Computed values

With r²SCAN-D4//ωB97X-D3(BJ), we obtain for the gas-phase dissociative electron attachment e⁻ + Zn(OH)(Me-amd) → Zn(Me-amd) + OH⁻ (Me-amd: N,N'-dimethylacetamidinato) (remark: not checked against measurements) a reaction threshold energy from thermochemistry at 0 K of 2.50 eV.

With ωB97M-V//ωB97X-D3(BJ), we obtain for TeOF⁺ formation from gas-phase TeO2F (e⁻ + TeO2F → TeOF⁺ + O + 2e⁻) (remark: not checked against measurements) a reaction threshold energy from thermochemistry at 0 K of 11.92 eV.

With ωB97M-V//ωB97X-D3(BJ), we obtain for the gas-phase dissociative ionization e⁻ + Ga(OEt) → Ga + OEt⁺ (rearranged) + 2 e⁻ (remark: not checked against measurements) a reaction threshold energy from thermochemistry at 0 K of 10.26 eV.

With ωB97M-V//ωB97X-D3(BJ), we obtain for the reaction GaH2(AsH3)(g) + e⁻ → GaH2(g) + AsH3⁺(g) + 2e⁻ (remark: not checked against measurements) a reaction threshold energy from thermochemistry at 0 K of 10.00 eV.

Calculations on Ge(NH2)2⁺ formation from gas-phase GeH(NH2)2 (e⁻ + GeH(NH2)2 → Ge(NH2)2⁺ + H + 2e⁻) with r²SCAN-D4//ωB97X-D3(BJ) (remark: not checked against measurements) yield a reaction threshold energy from thermochemistry at 0 K of 9.80 eV.

Calculations on the gas-phase dissociative ionization e⁻ + Zr(NH2)2 → Zr(NH2)⁺ + NH2 + 2 e⁻ with CCSD(T)//ωB97X-D3(BJ) (remark: not checked against measurements; a ground state's spin is unsure) yield a reaction threshold energy from thermochemistry at 0 K of 10.43 eV.

With PBE0-D3(BJ)//ωB97X-D3(BJ), we obtain for the gas-phase dissociative electron attachment e⁻ + InMe2(dmp) → InMe(dmp)⁻ + CH3 (dmp: 3-dimethylaminopropyl) (remark: not checked against measurements) a reaction threshold energy from thermochemistry at 0 K of 1.92 eV.

With ωB97M-V//ωB97X-D3(BJ), we obtain for the gas-phase ion-pair formation e⁻ + TMCTS → C4H15O4Si4⁺ (SMILES C[Si]1O[SiH](C)O[SiH](C)O[SiH](C)O1) + H⁻ + e⁻ (parent molecule: 2,4,6,8-tetramethylcyclotetrasiloxane) (remark: not checked against measurements) a reaction threshold energy from thermochemistry at 0 K of 8.96 eV.

Calculations on the gas-phase dissociative electron attachment e⁻ + Ge(NMe2) → Ge⁻ + NMe2 with r²SCAN-D4//ωB97X-D3(BJ) (remark: not checked against measurements) yield a reaction threshold energy from thermochemistry at 0 K of 1.69 eV.

With ωB97M-V//ωB97X-D3(BJ), we obtain for the reaction MoO2Cl(NH2)(g) + e⁻ → MoO2Cl(g) + NH2⁺(g) + 2e⁻ (remark: not checked against measurements) a reaction threshold energy from thermochemistry at 0 K of 14.96 eV.

Calculations on the gas-phase dissociative electron attachment e⁻ + SiF3(OEt) → SiF3⁻ + OEt with PBE0-D3(BJ)//ωB97X-D3(BJ) (remark: not checked against measurements; a structure keeps a stray imaginary mode) yield a reaction threshold energy from thermochemistry at 0 K of 2.79 eV.

With ωB97M-V//ωB97X-D3(BJ), we obtain for the gas-phase dissociative electron attachment e⁻ + HfCl2(OMe) → HfCl2⁻ + OCH3 (remark: not checked against measurements) a reaction threshold energy from thermochemistry at 0 K of 3.83 eV.

With PBE0-D3(BJ)//ωB97X-D3(BJ), we obtain for the gas-phase dissociative electron attachment e⁻ + FeCpH(CO) → FeCp(CO) + H⁻ (remark: not checked against measurements) a reaction threshold energy from thermochemistry at 0 K of 1.51 eV.

Calculations on the appearance of F⁺ from gaseous SnFI2 under electron impact (co-products: SnI2 + 2 e⁻) with r²SCAN-D4//ωB97X-D3(BJ) (remark: not checked against measurements) yield a reaction threshold energy from thermochemistry at 0 K of 20.85 eV.

With B2GP-PLYP-D3(BJ)//ωB97X-D3(BJ), we obtain for the gas-phase dissociative electron attachment e⁻ + TaCl2Br3 → TaCl2Br2 + Br⁻ (remark: not checked against measurements) a reaction threshold energy from thermochemistry at 0 K of -0.16 eV.

Calculations on the gas-phase dissociative electron attachment e⁻ + CuCl(NCMe) → CuCl⁻ + MeCN (NCMe: acetonitrile) with B2GP-PLYP-D3(BJ)//ωB97X-D3(BJ) (remark: not checked against measurements) yield a reaction threshold energy from thermochemistry at 0 K of 0.57 eV.

With ωB97M-V//ωB97X-D3(BJ), we obtain for the reaction ScO(OH)(g) + e⁻ → ScO(g) + OH⁺(g) + 2e⁻ (remark: not checked against measurements) a reaction threshold energy from thermochemistry at 0 K of 17.76 eV.

Calculations on the gas-phase dissociative electron attachment e⁻ + HNC → NH + C⁻ (parent molecule: hydrogen isocyanide) with ωB97M-V//ωB97X-D3(BJ) (remark: not checked against measurements) yield a reaction threshold energy from thermochemistry at 0 K of 7.81 eV.

Calculations on TaI⁺ formation from gas-phase TaOI (e⁻ + TaOI → TaI⁺ + O + 2e⁻) with ωB97M-V//ωB97X-D3(BJ) (remark: not checked against measurements; a ground state's spin is unsure) yield a reaction threshold energy from thermochemistry at 0 K of 15.19 eV.

Calculations on the reaction RhBr(CO)3(g) + e⁻ → RhBr(CO)2(g) + CO⁺(g) + 2e⁻ with CCSD(T)//ωB97X-D3(BJ) (remark: not checked against measurements) yield a reaction threshold energy from thermochemistry at 0 K of 15.37 eV.

Calculations on the gas-phase ion-pair formation e⁻ + SiF3(StBu) → SiF2(StBu)⁺ + F⁻ + e⁻ with B2GP-PLYP-D3(BJ)//ωB97X-D3(BJ) (remark: not checked against measurements) yield a reaction threshold energy from thermochemistry at 0 K of 10.55 eV.

Calculations on the gas-phase dissociative ionization e⁻ + FeCpH(CO)2 → FeCpH(CO) + CO⁺ + 2 e⁻ with r²SCAN-D4//ωB97X-D3(BJ) (remark: not checked against measurements; the double hybrid and the other functionals disagree) yield a reaction threshold energy from thermochemistry at 0 K of 16.11 eV.

Calculations on the gas-phase ion-pair formation e⁻ + InMe2(OSiH3) → InMe(OSiH3)⁺ + CH3⁻ + e⁻ with r²SCAN-D4//ωB97X-D3(BJ) (remark: not checked against measurements) yield a reaction threshold energy from thermochemistry at 0 K of 9.34 eV.

With r²SCAN-D4//ωB97X-D3(BJ), we obtain for SiBrI⁺ formation from gas-phase SiFBrI (e⁻ + SiFBrI → SiBrI⁺ + F + 2e⁻) (remark: not checked against measurements) a reaction threshold energy from thermochemistry at 0 K of 13.60 eV.